First-principles data

Compound	Functional	Magnitude of the barrier strain [%]
Al2In2AsSb3 on Ga3InSb4 (ε = −2.5%) with cation-first stacking	PBEsol	2.66